DFT results

Crystal & Symmetry & Method & Result \\
\hline
IrPuRbO₆ & C2/m & r2SCAN+U & principal EFG component Vzz at the Ir site -13.3 ×10²¹ V/m²; quadrupole asymmetry parameter for iridium 0.35 \\
AuNa₂Sb & Cmcm & r2SCAN+rVV10 & principal EFG component Vzz at the Au site -40.5 ×10²¹ V/m²; quadrupole asymmetry parameter for gold 0.57 \\